DFT results

NaNbO2 in P63/mmc
functional: r2SCANh
E$_{form}$: -2.48 eV per atom

Ag$_3$Pd in I4/mmm
functional: r²SCAN
E$_{form}$: -0.07 eV per atom

corundum-type vanadium trioxide
functional: r²SCAN
E$_{form}$: -2.67 eV per atom
experiment: formation enthalpy = -1300 kJ/mol (298 K)

Bi$_3$Ga$_3$Zr$_{10}$ in P$\bar{6}$2m
functional: r²SCAN
E$_{form}$: -0.53 eV per atom

Ta11W5 in Pm
functional: r²SCAN
E$_{form}$: -0.04 eV per atom

Ti5ON4 in Immm
functional: r²SCAN
E$_{form}$: -2.09 eV per atom

NaCaPt4 in F-43m
functional: r²SCAN
E$_{form}$: -0.79 eV per atom

ordered Mg$_{0.75}$Hg$_{0.25}$Te in R3m
functional: r2SCAN+rVV10
E$_{form}$: -0.81 eV per atom

Ba$_8$PPt$_3$ in R$\bar{3}$m
functional: r2SCAN+rVV10
E$_{form}$: -0.72 eV per atom

Ga$_2$Se$_2$Te in Cc
functional: rev-vdW-DF2
E$_{form}$: -0.46 eV per atom

BO$_3$Rh in R$\bar{3}$c
functional: r²SCAN
E$_{form}$: -1.76 eV per atom

cubic strontium titanium oxide in Pm$\bar{3}$m
functional: r2SCAN+rVV10
E$_{form}$: -3.53 eV per atom
experiment: formation enthalpy = -398.9 kcal/mol